Calculated properties

bare (110)-oriented tantalum surface, surface Ta atom (bonded to 10 Ta, and to 2 O of the adsorbate; 0.1 Å above the adsorbate-free surface's top heavy atom) beside intact adsorbed acetic acid, coverage 0.81 per nm² by PBEsol ΔSCF on r2SCAN+rVV10 geometries (remark: at best metastable, as a reacted form is lower) => Ta 4f7/2 core-level binding energy relative to EF (calibrated against one experimental peak) 22.35 eV, Ta 4f7/2 CLS relative to the substrate component 0.79 eV